[PET-MAD-S 1.6 (machine-learned potential)] Ba2LaAu (P4/mmm): elastic constant C44 = 14.93 GPa, Hill-averaged Poisson ratio = 0.253, polycrystalline longitudinal sound velocity = 2.456 km s⁻¹, polycrystalline shear wave velocity = 1.413 km s⁻¹, elastic-constant Debye temperature TD = 136.8 K
[PET-OMAD-S+D3(BJ) (machine-learned potential)] HfZrPtS6 (P3m1): elastic constant C44 = 27.80 GPa, Hill-averaged Poisson ratio = 0.228
[PET-OMat-S (machine-learned potential)] Hg4SSe2Te (R3m): elastic constant C44 = 12.35 GPa, Hill-averaged Poisson ratio = 0.344, polycrystalline longitudinal sound velocity = 2.787 km s⁻¹, polycrystalline shear wave velocity = 1.361 km s⁻¹, elastic-constant Debye temperature TD = 144.4 K
[PET-OMAD-S (machine-learned potential)] Ti6ZnTe2 (P-62m): elastic constant C44 = 58.25 GPa, Hill-averaged Poisson ratio = 0.307, polycrystalline longitudinal sound velocity = 5.457 km s⁻¹, polycrystalline shear wave velocity = 2.881 km s⁻¹, elastic-constant Debye temperature TD = 370.0 K